Calculated properties

Formula; Space group; Case; Method; Bulk modulus [GPa]; measured
Ga₃InSb₄; No. 115; -; DFT (LDA); 53; -
hcp Sc; P63/mmc; at 4 GPa; DFT-PBEsol; 70; Sc (hcp, P63/mmc) at ambient pressure: bulk modulus 54.6 GPa